Computed values

compound, space group, case, method, atomic volume [Å^3/atom]
BaSnHf2O6, Amm2, +1% uniaxial strain along [100], MACE-MPA-0+D3(BJ) (machine-learned potential), 15